crystal, space group, method, result, experiment
HfNaRbO3, Cmcm, HSE06, calculated least direct gap 5.32 eV, -
TiNiBa2O6, R-3m, HSE06, calculated least direct gap 3.26 eV, -
CdMg2Cl6, P-31m, HSE06, calculated least direct gap 5.84 eV, -
NaBeH3, R-3c, HSE06, calculated least direct gap 4.36 eV; density 0.98 g/cm³; energy above competing phases 141 meV/atom, -
CuHS, Pmn2_1, HSE06, calculated least direct gap 2.40 eV, -
GeCl3, R-3, HSE06, calculated least direct gap 4.76 eV, -
Ta2HgLiO6, R-3, HSE06, calculated least direct gap 4.25 eV, -
monoclinic ZrLi2Cl6, -, HSE06, calculated least direct gap 4.87 eV, -
LiSnP, R-3m, HSE06, calculated least direct gap 1.94 eV, -
HgICl, I2_12_12_1, HSE06+D3, calculated least direct gap 2.73 eV; density 5.87 g/cm³, -
AlGaAcH, P3m1, HSE06, calculated least direct gap 1.02 eV, -
pyroxene-type GaBiO3, -, HSE06, calculated least direct gap 3.17 eV, -
InAgSe2, R-3m, HSE06, calculated least direct gap 0.27 eV, "InAgSe2 (chalcopyrite, I-42d): band gap = 1.24 eV (direct)"
MgI2O6, P3, HSE06, calculated least direct gap 5.09 eV, -
CrSeBr, P42/mmc, HSE06, calculated least direct gap 0.85 eV, -
Na2BrCl5, C2/m, r²SCAN+rVV10, calculated least direct gap 1.98 eV, -